Calculated properties

At the r²SCAN+SOC level, ordered Sn0.2Ge0.4Si0.4 (#44) shows a volume of 23.9 Å³ per atom.
According to PET-OMAD-S (machine-learned potential), ordered ZnS0.5Se0.5 (#115) (+0.8% biaxial strain in the (001) plane) has an energy relative to the unstrained cell of 0.684 meV/atom and a mean in-plane stress, positive in tension of 0.654 GPa.
At the r2SCAN meta-GGA level, chalcopyrite cadmium tin arsenide (-0.8% biaxial strain in the (110) plane) shows an energy relative to the unstrained cell of 1.164 meV/atom and a mean in-plane stress, positive in tension of -0.825 GPa.
According to r2SCAN meta-GGA, GaNiBa (#194) has a formation energy of -0.23 eV per atom.
According to PET-OMAD-S (machine-learned potential), CdAu2SiTe4 (#121) has an elastic constant C44 of 22.00 GPa, a highest zone-centre vibration of the computed cell of 326.8 cm⁻¹, a Poisson's ratio (Hill average) of 0.367, a longitudinal speed of sound in a polycrystal of 3.260 km/s, a transverse speed of sound in a polycrystal of 1.494 km/s and an elastic Debye temperature of 160.7 K.
At the mBEEF level, NbRb2SeBr3Cl2 (#42) shows a volume of 33.4 Å³ per atom.
According to r2SCAN meta-GGA, AlMo3CN (#164) (on the lattice of Ti3AlCN) has a mean distance to the nearest neighbour of 2.223 Å and a mean distance from the Mo site to its first shell of neighbours of 2.143 Å.
According to r2SCAN meta-GGA, In3AlAs2Sb2 (Cmm2) (+1% uniaxial strain along [010]) has a volume of 30.3 Å³ per atom.
At the GGA-PBEsol level, WPd2Ag (P4/mmm) shows an elastic Debye temperature of 327.2 K.
According to r2SCAN meta-GGA, Cs2BaCa2Se4 (C2/m) has a highest zone-centre vibration of the computed cell of 261.8 cm⁻¹.
At the HSE12s level, Bi2ZrCa (#166) shows an elastic Debye temperature of 211.4 K.
At the GGA-PBEsol level, HgCd2MgSe4 (#121) shows an elastic constant C13 of 44.88 GPa, an elastic constant C33 of 62.55 GPa, an elastic constant C44 of 21.86 GPa, a Poisson's ratio (Hill average) of 0.365, a longitudinal speed of sound in a polycrystal of 3.504 km/s and a transverse speed of sound in a polycrystal of 1.614 km/s.